Li2PbSiSe3S [Cm] by HSE06 -> computed direct gap Eg^dir 2.63 eV, computed band-gap energy (incl. SOC) 1.83 eV, computed direct gap Eg,dir with spin-orbit coupling included 1.83 eV
C16H14N4OS [P-1] by HSE06 -> computed direct gap Eg^dir 3.92 eV, computed band-gap energy (incl. SOC) 3.85 eV
ahlfeldite (NiSeO3·2H2O) by HSE06 -> computed direct gap Eg^dir 5.52 eV
Sr2LaPaP4 [P2/m] by r2SCAN+rVV10 -> computed direct gap Eg^dir 0.65 eV, computed band-gap energy (incl. SOC) 0.52 eV
marcasite-type sodium superoxide by HSE06 -> computed direct gap Eg^dir 2.66 eV
CaLaIrO6 [P-31c] by HSE06 -> computed direct gap Eg^dir 0.37 eV
Ba3CaO4 [Amm2] by HSE06 -> computed direct gap Eg^dir 3.75 eV, computed band-gap energy (incl. SOC) 3.72 eV
CaGa2SnO6 [R-3] by HSE06 -> computed direct gap Eg^dir 5.16 eV, computed band-gap energy (incl. SOC) 4.97 eV, computed direct gap Eg,dir with spin-orbit coupling included 5.15 eV